DFT results

Al1 As1 B2 Ga1 P3 (Pm)
functional: SCAN
remark: doubtful: it includes the strain energy of another functional's geometry
energy of mixing ΔE_mix (reference states: GaAlB₂P₄ and GaAlB₂As₄, both in space group Pm): -33.17 meV atom⁻¹